Computed values

formula; symmetry; theory; mn* parallel to the (001) plane [m_e]; effective electron mass in the c direction [m_e]
MgIn₂SnAs₄; I4̄2m; r²SCAN+rVV10; 0.059; 0.062
Rb₃TlMn₂Br₈; P3̄m1; r²SCAN+U+rVV10; 2.0; 12